First-principles data

| crystal | space group | case | method | remark | substitution energy [eV] |
|---|---|---|---|---|---|
| TaWSi | Pnma, No. 62 | molybdenum atom occupying a tantalum lattice site, 1 of 8 replaced | MS0 | doubtful: it includes the strain energy of another functional's geometry | 0.67 |